DFT results

1. Cu2SnTe3 (Cm), Cm order: PBEsol enthalpy of formation -0.06 eV/atom; vs measured: Cu2SnTe3 (phase not stated): formation enthalpy -118.7 kJ/mol (298 K, EMF)
2. Ba2Pt3AgSn4 (P-4m2): r2SCAN+D3(BJ)+SOC cell volume per atom 24.2 Å^3/atom
3. CuPd4In (Cmmm): PBEsol bulk elastic modulus 176 GPa
4. LaAuSe2 (Pc): PBEsol (remark: without LO-TO splitting) highest-frequency Γ mode without LO–TO splitting 261 cm^-1
5. MnFeAu4Ga2 (P4/mmm): PBEsol (remark: without LO-TO splitting) highest-frequency Γ mode without LO–TO splitting 199 cm^-1
6. Mn4Pd4Pt5 (I4/m): SCAN+rVV10 total magnetic moment per atom 1.40 μ_B/atom
7. SnMoS4, sheet, +1.6% biaxial strain in its plane: HSE06 E_vac − E_VBM 6.23 eV
8. ScPtAuCu (Pmmm): HSE06 DOS near EF (about ±0.2 eV) 0.464 states/eV per atom, mean Fermi velocity ⟨vF⟩ 5.496 10⁵ m/s